Computed values

Within r²SCAN, cesium sodium indium hydride (Cs₂NaInH₆) (space group Fm3̄m, cubic) (4.5 GPa) (remark: without LO-TO splitting) is found to have a highest zone-center phonon frequency of 1469 cm-1.
Within HSE, the Pd-In-Bi compound PdInBi (space group P6₃mc, hexagonal) (remark: without LO-TO splitting) is found to have a highest zone-center phonon frequency of 150 cm-1.
Within r²SCAN, RbSnInBr4Cl2 (space group C2) (remark: without LO-TO splitting) is found to have a highest zone-center phonon frequency of 233 cm-1.
Within HSE, Cd₂GeS₄ (space group I4̄, tetragonal) (remark: without LO-TO splitting) is found to have a highest zone-center phonon frequency of 392 cm-1.